First-principles data

Crystal; Space group; Method; Remark; Mean atomic volume [Å3/atom]
IrPt2PdSi4; Pm, no. 6; r²SCAN; -; 14.8
BaFe2Se4; I4/m, no. 87; LDA; "not the ground state; doubtful"; 21.2